Crystal, Space group, Method, Bulk modulus [GPa]
Cu2PdSn, P4/mmm, PBEsol, 149
Co2InB2, Cmmm, PBEsol, 196
MgLaSn, I4/mmm, PBEsol, 55
La2InGa3Al4, Amm2, r2SCAN, 73
In3GaSbAs3, Amm2, PET-OMat-S (machine-learned potential), 47
HgBe3S2Se2, Pmm2, PET-OMat-S (machine-learned potential), 71
Al4Sb3As, P21, PET-OMAD-S+D3(BJ) (machine-learned potential), 58
GaPS2Se2, P1, r2SCAN, 25
Sc2Se3, P21/m, PBEsol, 43
half-Heusler LuNiSb, -, PET-OMAD-S (machine-learned potential), 107
Rh3Ga2Al, P4/mmm, PET-OMat-S (machine-learned potential), 180
BeZn3Se2STe, Cm, PBEsol, 66
Ba2SrZrAl2O9, P-3m1, PBEsol, 154
HfTa2W3, Amm2, PET-MAD-S 1.6 (machine-learned potential), 175
CsMgAgS2, Cmme, PBEsol, 23
Y3Sc2InN6, C2/m, PET-MAD-S 1.6 (machine-learned potential), 167